| Formula | Space group | Method | Remark | Result | measured |
|---|---|---|---|---|---|
| ZnSrBa | F-43m, No. 216 | PET-MAD-S 1.6 (machine-learned potential) | - | modulus of rigidity (Hill average) 3.45 GPa; aggregate Young's modulus Y (VRH) 9.34 GPa; elastic stiffness constant C11 28.47 GPa; elastic stiffness constant C12 1.96 GPa; elastic stiffness constant C44 0.72 GPa; νH 0.356 | - |
| HfZrO4 | P2/c | DFT (PBEsol) | - | modulus of rigidity (Hill average) 43.50 GPa; aggregate Young's modulus Y (VRH) 121.2 GPa; νH 0.394; longitudinal wave velocity of the polycrystalline aggregate 6.130 km/s; polycrystalline shear wave velocity 2.567 km/s | - |
| Ga4InAs4Sb | Imm2, No. 44 | PET-MAD-S 1.6 (machine-learned potential) | - | modulus of rigidity (Hill average) 34.94 GPa; aggregate Young's modulus Y (VRH) 87.32 GPa; νH 0.249; empirically estimated Vickers hardness 5.277 GPa; longitudinal wave velocity of the polycrystalline aggregate 4.405 km/s; polycrystalline shear wave velocity 2.545 km/s | - |
| MgY5 | P-6m2, No. 187 | PET-OMAD-S (machine-learned potential) | - | modulus of rigidity (Hill average) 18.21 GPa; aggregate Young's modulus Y (VRH) 46.51 GPa; elastic stiffness constant C11 55.29 GPa; elastic stiffness constant C12 23.14 GPa; elastic stiffness constant C13 22.98 GPa; elastic stiffness constant C33 65.23 GPa | - |
| ZnCu2GeSeS3 | Cm, No. 8 | SevenNet-l3i5 (machine-learned potential) | - | modulus of rigidity (Hill average) 24.68 GPa; aggregate Young's modulus Y (VRH) 65.91 GPa; highest Gamma-point phonon wavenumber of the calculated cell 323.2 cm^-1; ΔH_mix relative to Cu2ZnGeSe4 (I-42m) and Cu2ZnGeS4 (I-42m) 4.224 meV/atom; νH 0.336; longitudinal wave velocity of the polycrystalline aggregate 4.655 km/s | - |
| InCuAg2 | Pmmm, No. 47 | PET-OMat-S (machine-learned potential) | doubtful | modulus of rigidity (Hill average) 22.90 GPa; aggregate Young's modulus Y (VRH) 63.26 GPa; νH 0.381; longitudinal wave velocity of the polycrystalline aggregate 3.570 km/s; polycrystalline shear wave velocity 1.563 km/s; Debye temperature from elastic wave velocities 202.6 K | - |
| Al5NP4 | I-4, No. 82 | GFN1-xTB (tight binding) | - | modulus of rigidity (Hill average) 37.65 GPa; aggregate Young's modulus Y (VRH) 96.36 GPa; elastic stiffness constant C11 115.8 GPa; elastic stiffness constant C12 47.16 GPa; elastic stiffness constant C13 56.27 GPa; elastic stiffness constant C33 105.3 GPa | - |
| GaTlF4 | P4/mmm, No. 123 | PET-MAD-S 1.6 (machine-learned potential) | - | modulus of rigidity (Hill average) 21.20 GPa; aggregate Young's modulus Y (VRH) 57.24 GPa; elastic stiffness constant C11 164.0 GPa; elastic stiffness constant C12 23.71 GPa; elastic stiffness constant C13 27.26 GPa; elastic stiffness constant C33 100.1 GPa | - |
| BaSnF4 (barium tetrafluorostannate) | Amm2, No. 38 | PET-MAD-S 1.6 (machine-learned potential) | - | modulus of rigidity (Hill average) 19.76 GPa; aggregate Young's modulus Y (VRH) 51.61 GPa; νH 0.306; longitudinal wave velocity of the polycrystalline aggregate 3.816 km/s; polycrystalline shear wave velocity 2.018 km/s; Debye temperature from elastic wave velocities 251.9 K | - |
| Mg2Sc2Ir4B | I4/mmm | PET-OMat-S (machine-learned potential) | - | modulus of rigidity (Hill average) 59.06 GPa; aggregate Young's modulus Y (VRH) 156.4 GPa; elastic stiffness constant C11 280.9 GPa; elastic stiffness constant C12 64.06 GPa; elastic stiffness constant C13 102.7 GPa; elastic stiffness constant C33 232.3 GPa | - |
| PdFe2 | Cmmm, No. 65 | MACE-MPA-0 (machine-learned potential) | - | modulus of rigidity (Hill average) 49.29 GPa; aggregate Young's modulus Y (VRH) 133.4 GPa; νH 0.353; longitudinal wave velocity of the polycrystalline aggregate 4.899 km/s; polycrystalline shear wave velocity 2.333 km/s; Debye temperature from elastic wave velocities 329.5 K | - |
| CdBe4Te5 | I-4m2, No. 119 | GFN1-xTB (tight binding) | - | modulus of rigidity (Hill average) 40.73 GPa; aggregate Young's modulus Y (VRH) 103.6 GPa; elastic stiffness constant C11 144.2 GPa; elastic stiffness constant C12 27.43 GPa; elastic stiffness constant C13 54.57 GPa; elastic stiffness constant C33 118.5 GPa | - |
| Li2CaOS | P4/mmm | SevenNet-l3i5 (machine-learned potential) | - | modulus of rigidity (Hill average) 43.18 GPa; aggregate Young's modulus Y (VRH) 107.0 GPa; elastic stiffness constant C11 122.3 GPa; elastic stiffness constant C12 54.47 GPa; elastic stiffness constant C13 31.58 GPa; elastic stiffness constant C33 133.9 GPa | - |
| Al2GaAs3 | C222_1, No. 20 | PET-OMAD-S (machine-learned potential) | - | modulus of rigidity (Hill average) 36.72 GPa; aggregate Young's modulus Y (VRH) 92.93 GPa; νH 0.265; empirically estimated Vickers hardness 5.545 GPa; longitudinal wave velocity of the polycrystalline aggregate 5.219 km/s; polycrystalline shear wave velocity 2.950 km/s | - |
| HfRuIrTl | F-43m | PET-OMAD-S (machine-learned potential) | - | modulus of rigidity (Hill average) 86.08 GPa; aggregate Young's modulus Y (VRH) 226.3 GPa; elastic stiffness constant C11 279.6 GPa; elastic stiffness constant C12 164.9 GPa; elastic stiffness constant C44 113.0 GPa; νH 0.314 | - |
| Pd2CoSc3 | P4/mmm, No. 123 | SevenNet-0 (machine-learned potential) | - | modulus of rigidity (Hill average) 15.80 GPa; aggregate Young's modulus Y (VRH) 45.35 GPa; elastic stiffness constant C11 128.7 GPa; elastic stiffness constant C12 104.9 GPa; elastic stiffness constant C13 113.1 GPa; elastic stiffness constant C33 133.4 GPa | - |
| Al4Ta2Zr | I4/mmm, No. 139 | SevenNet-0 (machine-learned potential) | - | modulus of rigidity (Hill average) 21.98 GPa; aggregate Young's modulus Y (VRH) 62.40 GPa; elastic stiffness constant C11 181.2 GPa; elastic stiffness constant C12 125.9 GPa; elastic stiffness constant C13 101.5 GPa; elastic stiffness constant C33 157.7 GPa | - |
| GaAuHf | F-43m, No. 216 | PET-OMAD-S (machine-learned potential) | - | modulus of rigidity (Hill average) 53.92 GPa; aggregate Young's modulus Y (VRH) 142.7 GPa; elastic stiffness constant C11 184.6 GPa; elastic stiffness constant C12 109.3 GPa; elastic stiffness constant C44 68.63 GPa; νH 0.323 | - |
| Sc3InAlN5 | R3m | PET-OMAD-S (machine-learned potential) | - | modulus of rigidity (Hill average) 121.2 GPa; aggregate Young's modulus Y (VRH) 302.4 GPa; elastic stiffness constant C11 385.8 GPa; elastic stiffness constant C12 116.2 GPa; elastic stiffness constant C13 98.66 GPa; elastic stiffness constant C33 402.2 GPa | - |
| InZnMg2 | Cmmm, No. 65 | PET-OMat-S (machine-learned potential) | - | modulus of rigidity (Hill average) 16.47 GPa; aggregate Young's modulus Y (VRH) 43.56 GPa; νH 0.323; longitudinal wave velocity of the polycrystalline aggregate 3.727 km/s; polycrystalline shear wave velocity 1.907 km/s; Debye temperature from elastic wave velocities 230.6 K | - |
| MgZn2Ga3 | Cmmm | PET-OMat-S (machine-learned potential) | - | modulus of rigidity (Hill average) 5.05 GPa; aggregate Young's modulus Y (VRH) 14.67 GPa; νH 0.453; longitudinal wave velocity of the polycrystalline aggregate 3.203 km/s; polycrystalline shear wave velocity 0.938 km/s; Debye temperature from elastic wave velocities 122.5 K | - |
| Ca2IrAgC | P4/mmm | PET-OMat-S (machine-learned potential) | - | modulus of rigidity (Hill average) 38.61 GPa; aggregate Young's modulus Y (VRH) 98.77 GPa; elastic stiffness constant C11 121.8 GPa; elastic stiffness constant C12 14.21 GPa; elastic stiffness constant C13 28.68 GPa; elastic stiffness constant C33 377.9 GPa | - |
| PdKNaH2 | I4mm, No. 107 | PET-OMAD-S (machine-learned potential) | - | modulus of rigidity (Hill average) 15.35 GPa; aggregate Young's modulus Y (VRH) 36.19 GPa; elastic stiffness constant C11 33.63 GPa; elastic stiffness constant C12 15.30 GPa; elastic stiffness constant C13 9.10 GPa; elastic stiffness constant C33 35.07 GPa | - |
| Al2GaInAsPSb2 | P1, No. 1 | DFT (PBEsol) | - | modulus of rigidity (Hill average) 31.53 GPa; aggregate Young's modulus Y (VRH) 80.46 GPa; highest Gamma-point phonon wavenumber of the calculated cell 368.1 cm^-1; ΔH_mix relative to InGaAl2P2Sb2 (P2) and InGaAl2As2Sb2 (P2) 0.883 meV/atom; νH 0.276; empirically estimated Vickers hardness 4.761 GPa | - |
| Sn3TiS6Se2 | C2/m, No. 12 | PET-OMat-S (machine-learned potential) | - | modulus of rigidity (Hill average) 24.78 GPa; aggregate Young's modulus Y (VRH) 60.93 GPa; νH 0.229; longitudinal wave velocity of the polycrystalline aggregate 4.048 km/s; polycrystalline shear wave velocity 2.399 km/s; Debye temperature from elastic wave velocities 273.3 K | - |
| NbLaSr2O6 | R-3, No. 148 | DFT (PBEsol) | - | modulus of rigidity (Hill average) 47.28 GPa; aggregate Young's modulus Y (VRH) 126.0 GPa; elastic stiffness constant C11 227.3 GPa; elastic stiffness constant C12 111.5 GPa; elastic stiffness constant C13 71.47 GPa | - |
| Sn3As2Se5S | P1, No. 1 | r2SCAN meta-GGA | - | modulus of rigidity (Hill average) 10.91 GPa; aggregate Young's modulus Y (VRH) 28.90 GPa; highest Gamma-point phonon wavenumber of the calculated cell 337.6 cm^-1; ΔH_mix relative to Sn3As2S6 (P-3) and Sn3As2Se6 (P-3) 0.847 meV/atom; νH 0.325; longitudinal wave velocity of the polycrystalline aggregate 2.895 km/s | - |
| Rb2CdZnP2 | P-6m2 | BEEF-vdW | - | modulus of rigidity (Hill average) 18.80 GPa; aggregate Young's modulus Y (VRH) 46.42 GPa; elastic stiffness constant C11 76.44 GPa; elastic stiffness constant C12 28.68 GPa; elastic stiffness constant C13 8.18 GPa; elastic stiffness constant C33 40.38 GPa | - |
| ZnAuAgSiTe4 | I-4, No. 82 | PET-OMat-S (machine-learned potential) | - | modulus of rigidity (Hill average) 17.37 GPa; aggregate Young's modulus Y (VRH) 45.95 GPa; highest Gamma-point phonon wavenumber of the calculated cell 311.9 cm^-1; ΔH_mix relative to Au2ZnSiTe4 (I-42m) and Ag2ZnSiTe4 (I-42m) 1.308 meV/atom; νH 0.323; longitudinal wave velocity of the polycrystalline aggregate 3.281 km/s | - |
| SrCO3 (strontium carbonate) | R3m, No. 160 | MACE-MPA-0 (machine-learned potential) | - | modulus of rigidity (Hill average) 26.03 GPa; aggregate Young's modulus Y (VRH) 66.96 GPa; elastic stiffness constant C11 130.7 GPa; elastic stiffness constant C12 50.71 GPa; elastic stiffness constant C13 29.67 GPa; elastic stiffness constant C33 50.74 GPa | SrCO3 (strontianite (aragonite type), Pnma): shear modulus 32 GPa (single crystal, 298 K, aggregate from single-crystal stiffnesses, Brillouin spectroscopy) |
| Al2SeS | P2/m | DFT (PBEsol) | - | modulus of rigidity (Hill average) 13.94 GPa; aggregate Young's modulus Y (VRH) 36.21 GPa; νH 0.299; longitudinal wave velocity of the polycrystalline aggregate 4.167 km/s; polycrystalline shear wave velocity 2.231 km/s | - |
| Pt3Y2Si | R-3m, No. 166 | PET-OMat-S (machine-learned potential) | - | modulus of rigidity (Hill average) 65.34 GPa; aggregate Young's modulus Y (VRH) 170.4 GPa; elastic stiffness constant C11 259.8 GPa; elastic stiffness constant C12 89.04 GPa; elastic stiffness constant C13 85.53 GPa; elastic stiffness constant C33 265.7 GPa | - |